Simulation summary

bare wurtzite ZnO(10-10), surface Zn atom (bonded to 3 O, and to Cl of the adsorbate; level with the adsorbate-free surface's top heavy atom) beside reacted BCl3 (split into BCl2 (on O and Zn) and Cl (on Zn)), coverage 0.75 per nm²
functional: r2SCAN on r2SCAN+rVV10 geometries
remark: other products may be lower
Zn Bader charge (ground state): 1.26 e
final-state Bader charge of Zn, including the core-hole charge: 1.83 e

an extra Zn atom in amorphous GeO2, charge 0, mean over cells' lowest sites
functional: r2SCAN
remark: a learned potential made the glass
QTAIM charge of Zn: 1.38 e
total spin moment M_tot: 0.0 μB

single interstitial Zn atom in a-Ta₃N₅, charge +2, mean over cells' lowest sites
functional: r2SCAN
remark: a learned potential made the glass
QTAIM charge of Zn: 1.21 e
total spin moment M_tot: 0.0 μB

(111) facet of In₂O₃ in the bixbyite structure, hydroxylated to 3.4 bridging OH per nm², Zn atom (in HOZn; bonded to O, and to 2 O of the surface) of the adsorbed product of the step O-ZnEt* + H2O → O-Zn(OH)* + C2H6 (earlier: ZnEt2 binds at O-H and loses Et as C2H6), coverage 0.56 per nm²
functional: r2SCAN on r2SCAN+rVV10 geometries
remark: the product may have lower forms
Zn Bader charge (ground state): 1.24 e
final-state Bader charge of Zn, including the core-hole charge: 1.83 e
increase in the adsorbate's Bader electron population with the core hole (an overestimate of the charge transfer): 0.31

Zn_Ta in a-Ni₅₀Ta₅₀, mean over sites
functional: r2SCAN
remark: a learned potential made the glass
QTAIM charge of Zn: -0.21 e
Bader volume of Zn: 13.4 Å3
local moment on the Zn atom: 0 μB
minimum interatomic distance to Zn: 2.41 Å

molybdenum monophosphide (P-6m2), Zn interstitial (Znᵢ)
functional: r2SCAN
q_Bader(Zn): -0.01 e
atomic magnetic moment of zinc: 0 μB
trace of the relaxation volume tensor: 14.9 Å3
minimum Zn-P distance: 2.13 Å
minimum Zn-Mo distance: 2.53 Å

Zn_i in a-SiBCN:H (8% H), charge +2, mean over cells' lowest sites
functional: r2SCAN
remark: the glass is a bond-switching model; charge or spin leaves the guest in some cells; the guest binds to a flaw of the glass in some cells
QTAIM charge of Zn: 1.17 e
total spin moment M_tot: 0.0 μB

gold dialuminide (Fm-3m), Zn diffusion by exchange with a vacancy, on Al's site, paired with a vacancy of Al
functional: r2SCAN
Bader charge of Zn in the lowest-energy configuration: 0.42 e
magnetic moment of Zn in the lowest-energy state: 0 μB
defect-induced volume change upon relaxation, lowest-energy state: -2.5 Å3
shortest Zn-Au distance in the lowest-energy state: 2.62 Å
shortest Zn-Al distance in the lowest-energy state: 2.94 Å

hafnium diboride (P6/mmm), Zn diffusion by exchange with a vacancy, on Hf's site, paired with a vacancy of Hf
functional: r2SCAN
q_Bader(Zn) at the transition state: 0.51 e
magnetic moment of Zn at the transition state: 0 μB
relaxation volume at the saddle point: 1.8 Å3
minimum Zn-B distance at the transition state: 2.23 Å
minimum Zn-Hf distance at the transition state: 2.66 Å

Zn_Hf in a-Hf₄₁Si₁₁N₄₈, mean over sites
functional: r2SCAN
remark: a learned potential made the glass
QTAIM charge of Zn: 0.72 e
Bader volume of Zn: 12.8 Å3
local moment on the Zn atom: 0 μB
minimum interatomic distance to Zn: 2.01 Å

single interstitial Zn atom in a-Nb₂O₅, charge +2, mean over cells' lowest sites
functional: r2SCAN
remark: a learned potential made the glass
QTAIM charge of Zn: 1.42 e
total spin moment M_tot: 0.0 μB

Ru(0001)-p(2×2)-O (θ = 1/4, hcp sites), Zn atom (in CH3Zn; bonded to C, and to 3 Ru of the surface) of reacted ZnMe2 (split into CH3Zn (on Ru) and CH3 (on Ru)), coverage 0.99 per nm²
functional: r2SCAN on r2SCAN+rVV10 geometries
remark: other products may be lower
Zn Bader charge (ground state): 0.59 e
final-state Bader charge of Zn, including the core-hole charge: 0.90 e
increase in the adsorbate's Bader electron population with the core hole (an overestimate of the charge transfer): 0.74

zinc-blende ZnSe (F-43m), complex of Se-site N and a H interstitial (N_Se–Hᵢ), charge 0, atom: Zn with 1 N at 1.99 Å and 3 Se at 2.48 to 2.54 Å, 2.0 Å from the defect
functional: r2SCAN
net Bader charge on Zn in the ground state: 0.92 e
Zn Bader charge variation ΔQ with respect to the perfect lattice: 0.11 e

β-gallium sesquioxide, complex of Ga-site Hf and Ga-site Zn (HfGa–ZnGa), charge 0, on the Ga site with 6 O at 1.94 to 2.07 Å, atom: Zn with 6 O at 1.99 to 2.29 Å, part of the defect
functional: r2SCAN
net Bader charge on Zn in the ground state: 1.38 e